DFT results

We ran PBEsol on HSE06 geometries on Cu on Zn's site next to a vacancy of Zn in wurtzite ZnO [P63mc] (charge +1, spin 2, about C1 symmetry, nucleus: Zn with 4 O at 1.94 to 2.01 Å, 4.55 Å from the atom with the most spin) (remark: the ground state is unsure; sensitive to the k-mesh) and found that its zinc-67 nuclear quadrupole coupling constant (NQCC) is 11.1 MHz and its atomic spin population (Voronoi partitioning) is 0.015 electrons.